Calculated properties

## ordered Mg0.25Cd0.75O (space group P-43m, no. 215)
PW91 results
remark: doubtful: it includes the strain energy of another functional's geometry
mixing enthalpy with respect to F-43m CdO and F-43m MgO: 3.281 meV per atom